{"formula": "θ-Al2O3", "sg": "C2/m", "case": "Mg on Al's site next to Mg on Al's site, charge 0, spin 1, on the Al site with 6 O at a mean 1.93 Å and the Al site with 6 O at a mean 1.93 Å, about Ci symmetry, nucleus: Al with 4 O at 1.73 to 1.82 Å, 1.82 Å from the atom with the most spin, mean of 2 alike", "xc": "PBEsol on HSE06 geometries", "remark": "the isotropic part lacks core polarization", "a_iso(²⁷Al) [MHz]": -7.47, "²⁷Al anisotropic hyperfine constant b (A∥ = a + 2b) [MHz]": 0.38}
{"formula": "wurtzite AlN", "sg": "P63mc", "case": "Hf on Al's site, charge -1, spin 1, about Cs symmetry, nucleus: Al with 4 N at 1.87 to 1.90 Å, 3.07 Å from the atom with the most spin", "xc": "r2SCAN on HSE06 geometries", "remark": "the ground state is unsure; the isotropic part lacks core polarization", "a_iso(²⁷Al) [MHz]": 16.1, "²⁷Al anisotropic hyperfine constant b (A∥ = a + 2b) [MHz]": -0.26}